First-principles data

rutile TiO2, Co(Ti), net magnetization 2 μB (q = +1), 1 μB (q = 0) by HSE06 hybrid DFT (remark: one charge is never the lowest (negative U); the same atoms are lower as another defect; depends on the cell's size; such values missed their lab check) => effective phonon frequency ħΩ for charge state +1 in the +1/0 configuration coordinate diagram 24 meV, Franck–Condon shift d_FC in charge state 0, from the geometry of charge state +1 1.17 eV, S_HR in charge state 0, from the geometry of charge state +1 42, effective phonon frequency ħΩ for charge state 0 in the +1/0 configuration coordinate diagram 23 meV, PL FWHM (0 K, electron capture, initial charge +1) 0.45 eV
(101)-oriented α-cristobalite SiO2 with a single-silanol surface concentration of 4.9 × 10¹⁴ cm⁻², C atom (bonded to 2 H, O and C; one of 5 alike) of intact adsorbed Nb(OEt)5, surface concentration Γ = 0.61 nm⁻² by HSE06 ΔSCF on r2SCAN+rVV10 geometries (remark: not checked against measurements) => core-level C 1s binding-energy shift (relative to C bonded to 2 H, O and C in gaseous Nb(OEt)5) -0.14 eV
monoclinic HfO2 [P21/c], Lu(Hf)–Zr(Hf) complex, charge 0, spin 1/2, about C1 symmetry, nucleus: O with 2 Hf at 2.00 to 2.09 Å and 1 Lu at 2.14 Å, 2.86 Å from the atom with the most spin by r2SCAN on HSE06 geometries (remark: in a test radical the isotropic part was over 25% off the all-electron value) => ¹⁷O isotropic hyperfine coupling constant -7.57 MHz, ¹⁷O dipolar hyperfine coupling T (A∥ = a_iso + 2T) -6.91 MHz
ZB GaAs, Sb(Ga), net magnetization 0 μB (q = +2), 1 μB (q = +1) by HISS + one-dimensional multiphonon theory with HSE06 coupling (remark: from an extrapolated curve; other routes probably dominate; such values missed their lab check badly, and real capture can be far faster) => direct multiphonon electron capture cross-section at room temperature, charge state +2 4.4e-18 cm²
gas-phase ligand exchange ScCp2Cl + Si2H6 → ScHCp2 + SiH3SiH2Cl by collision-limit rate theory on PBE0-D3(BJ)//ωB97X-D3(BJ) (remark: not checked against measurements; no saddle was found, and the real rate may be far lower) => log10 of an upper bound on the high-pressure-limit rate coefficient in cm³ molecule⁻¹ s⁻¹ at 100 °C -27.2, log10 of an upper bound on the high-pressure-limit rate coefficient in cm³ molecule⁻¹ s⁻¹ at 200 °C -23.3, log10 of an upper bound on the high-pressure-limit rate coefficient in cm³ molecule⁻¹ s⁻¹ at 300 °C -20.7, log10 of an upper bound on the high-pressure-limit rate coefficient in cm³ molecule⁻¹ s⁻¹ at 400 °C -18.9
gaseous Mg(EtCp)(OH)⁺, doublet, cation of: (ethylcyclopentadienyl)(hydroxo)magnesium by ωB97X-D3(BJ) => Hirshfeld atomic charge of Mg 0.66 e, Hirshfeld charge of the ethylcyclopentadienyl group 0.69 e, Hirshfeld charge on the OH ligand -0.35 e, Mg Hirshfeld spin population 0.04, EtCp ligand Hirshfeld spin population 0.95, Hirshfeld spin population of the OH ligand 0.01
the reaction SiHCl3* → SiHCl2* + Cl* on Si-terminated NiSi2(111) precovered with 1.7 PF3 per nm², 1.15 nm² cell by harmonic transition-state theory on rev-vdW-DF2 (remark: this method missed its lab check on clean surfaces' barriers; an adsorbed state may be short-lived; DFT didn't follow the whole path) => lg(k_rev/s⁻¹) at 300 °C, site-normalised, unit coverages -1.1
HfZrO4 [Pc], N on O's site, on the O site with 2 Hf + 1 Zr neighbours at a mean 2.11 Å, net spin 1 μB at charge 0 and 0 μB at charge -1, in a metastable form at charge -1 by r2SCAN meta-GGA (remark: one charge is never the lowest (negative U); such values missed their lab check) => Franck–Condon shift d_FC in charge state 0, from the geometry of charge state -1 1.09 eV, S_HR in charge state 0, from the geometry of charge state -1 30, effective phonon frequency ħΩ for charge state 0 in the 0/-1 configuration coordinate diagram 31 meV, Franck–Condon shift d_FC in charge state -1, from the geometry of charge state 0 1.14 eV, S_HR in charge state -1, from the geometry of charge state 0 30, effective phonon frequency ħΩ for charge state -1 in the 0/-1 configuration coordinate diagram 33 meV
P-4m2 InAlP2 doped with 1.4×10²¹ cm⁻³ Cd (12.5% of the Al sites), ordered alloy, periodically repeated neutral dopants, lattice constants fixed at the undoped r2SCAN values, no SOC by TASK on r2SCAN geometries (remark: the same calculation in HSE06 missed its lab check) => hole optical effective mass (undoped host, same hole concentration, jellium background) 0.684 m0, unscreened plasma energy E_p of the host crystal with the same hole density compensated by jellium instead of dopant ions 1.66 eV
second TS of Si-N bond breaking in the Si₃N₄ model cluster Si(NH2)2(OH)-NHSiH3 by F⁻ in aqueous solution, 4 further explicit waters, etchant at 1 mol/L, associative path; at this point: H transfer by B3LYP-D4/C-PCM => Si-N bond distance (bond to the leaving group) 1.937 Å, imaginary-mode frequency ν_i (magnitude) 871 cm^-1
single yttrium atom on the (100) face of iridium by DFT (PBEsol) (remark: the same calculation in r2SCAN+rVV10 missed its lab check on metal adatoms) => ΔE_ads from the free atom (negative = exothermic) -7.851 eV
t-ZrO2, Ni(Zr) by DD-RSH-CAM => d_min(Ni–O), q = +1 1.86 Å, off-center distance of the Ni dopant, charge state +1 0.26 Å
reaction Hf(NH2)(Cp)* → Hf(NH2)* + (Cp)* on Hf/N-terminated HfN(100) by rev-vdW-DF2 (remark: this method missed its lab check; the saddle has no imaginary mode on a rigid slab; close to its periodic image, so may depend on the cell's size; DFT didn't follow the whole path) => activation barrier relative to the adsorbed reactant 1.81 eV
HfC [Fm-3m], W diffusing by the vacancy mechanism, substitutional on the Hf site, paired with V_Hf by optB86b-vdW on r2SCAN geometries (remark: not checked against measurements; a lower path may be missing; activation energies built on it missed their lab check) => E_m (3D) 6.03 eV, E_saddle,max (solute hops) − E_min (solute–vacancy pair) 6.03 eV
gas-phase formation of SiCl2(OH)2 and H2 from SiHCl2OH and H2O by protonolysis by ωB97X-D3(BJ) => distance between the newly bonded Si and O atoms in the first product 1.62 Å, MBO(Si–O) for the new bond in the first product 1.32, q_Hirshfeld(Si) in product 1 0.47 e, length of the new H-H bond in the second product 0.76 Å, Mayer bond order of the newly formed hydrogen–hydrogen bond in the second product 1.00
non-crystalline InGaZnO4 carrying 6.9 OH per nm² of surface, C atom (in C6H16N2Zr; bonded to 3 H and N; one of 2 alike) of the adsorbed product of the step O-H* + O-Zr(NEtMe)3* → (O)2Zr(NEtMe)2* + HNEtMe (earlier: Zr(NEtMe)4 binds at O-H and loses NEtMe as HNEtMe), surface concentration Γ = 0.86 nm⁻² by HSE06 ΔSCF on r2SCAN+rVV10 geometries (remark: its lab check passed, but had no case like this; one small patch, and a learned potential made the glass; the surface is metastable, as it has a lower form; the product may have lower forms) => binding energy E_b of the carbon 1s level with respect to the vacuum level of the surface without adsorbates (calibrated to one measured line) 290.26 eV
diamond cubic Si, B(Si)–Cr(i) complex, net magnetization 4 μB (q = +1), 5 μB (q = 0) by HSE06 hybrid DFT (remark: such energies were too low in their lab check) => vertical emission energy for radiative electron capture at charge state +1 1.02 eV, vertical photoionization energy for electron emission from charge state 0 1.08 eV, vertical PL energy, valence band hole captured by the defect at q = 0 0.06 eV, vertical optical ionization energy, hole to the valence band, initial charge state +1 0.12 eV
4H-SiC, Ru(Si), 4H polytype, Si(h) site, q = +1, 1 unpaired electron, no phonon-carrier scattering, directionally averaged by PBEsol (partly with r2SCAN force constants) + T-matrix and Boltzmann transport (remark: the same calculation in r2SCAN missed its lab check on dopants that give free carriers; the defect's scattering is probably a little low; leaves out scattering by the defect's spin or reorientation; rough, as it's largely extrapolated to long waves; rough, as its electronic state depends on the k-points; the force constants are rough; sensitive to a small gap between the defect's levels) => phononic thermal conductivity at room temperature with 1 × 10²¹ defects per cubic centimetre 56.2 W/(m K)
zinc-blende InP [F-43m], Si(P), charge 0, spin 1/2, about Cs symmetry, nucleus: In with 1 Si at 2.55 Å and 3 P at 2.57 Å, 2.55 Å from the atom with the most spin by HSE06 hybrid DFT (remark: sensitive to the k-mesh) => site spin magnetisation (Voronoi-cell integration) -0.002 electrons, s contribution to the site's PAW-sphere spin magnetisation -0.003 electrons, site-projected net spin of p character (PAW sphere) -0.006 electrons, d-orbital spin population in the atom's PAW sphere 0.006 electrons
ZrN [Fm-3m], In migration by the interstitial mechanism by RPBE on r2SCAN geometries (remark: not checked against measurements) => E_m (3D) 2.57 eV, solution energy at the highest saddle point, relative to bulk In 14.45 eV, relative energy of the true interstitial configuration, referenced to the most stable configuration with the atom on a host site 2.09 eV, interstitial migration energy E_m along a path that never takes a substitutional site 0.48 eV
stibnite Sb2S3 [Pnma], N(S), Wyckoff 4c, CN = 3 (Sb), d_avg = 2.75 Å, growth conditions minimizing the formation energy, with μ_N − μ_N(element) = -1.03 eV and μ_S − μ_S(element) = -0.53 eV by r2SCAN+rVV10 with HSE06 band edges (remark: not checked against measurements) => charge-state +4 formation energy (E_F at the VB maximum) 0.86 eV, charge-state +3 formation energy (E_F at the VB maximum) 1.51 eV, charge-state +2 formation energy (E_F at the VB maximum) 1.90 eV, charge-state +1 formation energy (E_F at the VB maximum) 2.76 eV
ZrSiO4 [I41/amd], interstitial H, net spin 1 μB at charge 0 and 0 μB at charge -1, in a metastable form at charge 0 by r2SCAN meta-GGA (remark: one charge is never the lowest (negative U); one vibration describes it poorly; such values missed their lab check) => S_HR in charge state 0, from the geometry of charge state -1 37, effective phonon frequency ħΩ for charge state 0 in the 0/-1 configuration coordinate diagram 42 meV, S_HR in charge state -1, from the geometry of charge state 0 40, effective phonon frequency ħΩ for charge state -1 in the 0/-1 configuration coordinate diagram 53 meV, emission linewidth at 0 K for hole capture by the -1 charge state 0.62 eV
a-In–Ga–Zn–O with cation ratio In:Ga:Zn = 1:4:1, In atom (bonded to 5 O at 2.01 to 2.19 Å), pristine, quenched model 3 by r2SCAN meta-GGA (remark: such values missed their lab check, which had only other elements; a learned potential made the glass) => ¹¹⁵In NMR quadrupolar coupling parameter C_Q 283 MHz, quadrupolar asymmetry parameter η_Q 0.72
In-Zn-O in the amorphous phase (In:Zn at. ratio 1:3), O atom (bonded to 4 Zn at 1.94 to 2.05 Å), pristine, quenched model 5 by r2SCAN meta-GGA (remark: such values missed their lab check; a learned potential made the glass; the sign means little, as η is near 1) => C_Q (e²qQ/h) of ¹⁷O -2.31 MHz, quadrupolar asymmetry parameter η_Q 0.94